crystal	space group	case	functional	remark	result
rhombohedral Ca5S8Y3	R-3m	Hf at the Ca position (Hf(Ca)) (site 1 of 3), substitution level 1/10	r2SCAN+SOC	-	density of states within about 0.4 eV of the Fermi level 0.337 states/eV per atom
monoclinic Fe4Ir3Ni	C2/m	Ru at the Ir position (Ru(Ir)) (next to 8 Fe and 4 Ni), substitution level 1/12	PBEsol	not the ground state	density of states within about 0.4 eV of the Fermi level 1.269 states/eV per atom; spin polarisation near the Fermi level 11.69 %; net spin moment of the cell 34.82 μB; largest spin moment on one atom 2.138 μB